Calculated properties

Compound; Symmetry; Case; Functional; Remark; log₁₀(incorporated acceptor concentration/cm⁻³)
monoclinic BeZnGe2As4; Pc, No. 7; put: acceptor, on: cation, density: saturated, kelvin: 300, level: hse06-edges; py-sc-fermi, on r2SCAN's energies with HSE06's band edges; or more; 20.8